At the r2SCAN+U level, black dioptase (CuSiO3) in R-3 shows a modulus of rigidity (G) of 35 GPa and an elastic modulus of 93 GPa.